Simulation summary

| Compound | Space group | Functional | Remark | Enthalpy of mixing ΔH_mix from the P-42m end members BeMgCd2Te4 and BeMgCd2Se4 [meV per atom] |
|---|---|---|---|---|
| BeCd2MgSe2Te2 | #35 | HSE | doubtful: it includes the strain energy of another functional's geometry | 20.51 |